Calculated properties

Q: What does rVV10 give for a neutral Hf vacancy in HfNi3Ge2 [P63/mmc] (36-atom cell, from the pure elements) (remark: doubtful: it includes the strain energy of another functional's geometry)?
A: The formation energy E_f is 2.26 eV.